Formula  Case  Theory  Remark  BE(I 3d5/2) relative to E_vac of the surface prior to adsorption (single-line experimental calibration) [eV]
bare, unpassivated (-111) surface of the monoclinic polymorph of ZrO2  I atom (bonded to Hf, and to Zr of the surface; I-Hf 2.95 Å, I-surface Zr 3.06 Å) of intact adsorbed HfI4, surface coverage 0.75 nm⁻²  PBEsol ΔSCF on r²SCAN+rVV10 geometries  its lab check passed, but had no case like this  624.39